DFT results

1. tetragonal CdBaPF (P4/nmm, #129), neutral vacancy on the fluorine sublattice (V_F), 32-atom cell, from the pure elements: DFT-PBE defect formation energy 6.13 eV
2. cubic Ni₁₆Mn₆Ge₇ (Fm3̄m, #225): DFT-PBEsol lattice constant a 11.18 Å [experiment: a = 11.41 Å (Mg6Cu16Si7 type, x-ray diffraction)]
3. rhombohedral CdMgTe₂(112̄0) surface (R3m, #160), 6.9 Å film: DFT-r2SCAN theoretical smallest direct gap 2.335 eV
4. monoclinic Ge₃Si₃N₈ (Pm, #6), gallium at the silicon position (Ga_Si) (site 2 of 3), 1 in 6: DFT-PBEsol lattice constant a 7.906 Å, lattice constant b 3.013 Å, lattice constant c 7.909 Å, mean distance from the doped site to its 4 nearest neighbours 1.880 Å, change in volume per atom 2.231 %
5. Ta2NbGe4Si2 (C222), (001) surface, 6.7 Å film: DFT-PBE density of states within about 0.2 eV of the Fermi level 1.048 states/eV per atom
6. tetragonal AuCsBr₃ perovskite, tellurium at the bromine position (Te_Br) (5-fold site), 1 in 18: DFT-PBE net spin moment of the cell 1 μB, largest spin moment on one atom 0.318 μB
7. monoclinic SnGeSTe (Cm, #8): DFT-PBE volume 27.0 Å³ per atom
8. HfZr3 (P-6m2), (11-20) surface, 4.8 Å film: DFT-r2SCAN work function 3.25 eV
9. tetragonal Fe₂SeO₆ (P4₂/mnm, #136): SevenNet-0 (machine-learned potential) (remark: not the ground state) volume 10.3 Å³ per atom
10. cubic manganese(111) surface (Fm3̄m, #225), 6.1 Å film: RPBE (remark: doubtful) work function 4.77 eV [experiment: Mn (I-43m): work function 3.83 eV (average of many determinations)]
11. MnCo (Pm-3m), (110) surface, 9.9 Å film: DFT-PBEsol density of states within about 0.2 eV of the Fermi level 1.191 states/eV per atom, spin polarisation near the Fermi level 43.52 %, largest spin moment on one atom 3.055 μB
12. orthorhombic AuPd₂ (Immm, #71): rev-vdW-DF2 (remark: doubtful) density of states within about 0.4 eV of the Fermi level 1.059 states/eV per atom